DFT results

## orthorhombic Ba2SiO4
r²SCAN results
electron–LO-phonon coupling constant αe: 3.67
electron polaron binding energy Ep: 171 meV
polaron mass for electrons: 1.7 m0
αh: 9.65
average energy of the polar longitudinal-optic modes: 44 meV

## Mg2Ti3O8 [C2/m]
r²SCAN results
maximum phonon frequency: 773 1/cm
frequency of the highest longitudinal optical (LO) mode at the Γ point: 773 1/cm
phonon band centre: 388 1/cm
TD derived from the average phonon frequency: 745 K
widest phononic band gap: 0 1/cm
zero-point energy: 72.2 meV/atom

## Ag3 P1 Se4 [Pmn21, no. 31]
r²SCAN + spin-orbit coupling results
remark: The undoped crystal's own electrons and holes change the coefficient by 10 μV/K or more up to 10¹⁹ per cm³ at 900 K, and the second set's often at heavier doping and lower temperature too. Those values hang on the gap, and on giving electrons and holes the same relaxation time. r2SCAN usually makes a gap too narrow. HSE06 gives these bands a gap of 1.40 eV
undoped thermopower S at 600 K with relaxation time inversely proportional to the DOS: -672 μV/K
undoped thermopower S at 900 K with relaxation time inversely proportional to the DOS: -436 μV/K

## Ca1 S4 Y2 [Pnma, no. 62], calculated at 300 K
r²SCAN results
median free path ℓ of the phonons that carry heat: 28 nm
median speed of heat-carrying phonons: 2.8 km/s
thermal-conductivity-weighted median phonon lifetime: 8.5 ps

## As2 Cu1 O2 Y2 Zn1 [P-4m2, no. 115], calculated at 600 K
r²SCAN results
median heat-carrier speed in the least thermally conductive direction: 1.7 km/s
median τ of heat-carrying phonons along the direction of lowest κ: 14 ps

## La2Al4O9 [Pbam], holes
HSE06 + spin-orbit coupling results
remark: The holes are so heavy that they may hop rather than move in bands, which the calculation assumes
thermoelectric power (TEP) at 300 K with doping of 1e+18 per cubic centimetre: 762 μV/K
thermoelectric power (TEP) at 300 K with doping of 1e+19 per cubic centimetre: 563 μV/K
thermoelectric power (TEP) at 300 K with doping of 1e+20 per cubic centimetre: 366 μV/K
thermoelectric power (TEP) at 300 K with doping of 1e+21 per cubic centimetre: 174 μV/K

## HgCdSe2 [Pmn21], electrons
HSE06 + spin-orbit coupling results
thermoelectric power (TEP) at 600 K with doping of 1e+18 per cubic centimetre: -238 μV/K
thermoelectric power (TEP) at 600 K with doping of 1e+19 per cubic centimetre: -94 μV/K

## SrBi2SnS6 [R3], at 300 K
r²SCAN+rVV10 results
lattice contribution to the thermal conductivity along a within one grain of size 100 nm: 1.0 W m-1 K-1
single-grain lattice thermal conductivity κl (b axis, 100 nm grain): 1.0 W m-1 K-1
grain-interior phonon thermal conductivity parallel to c at 100 nm grain size: 1.2 W m-1 K-1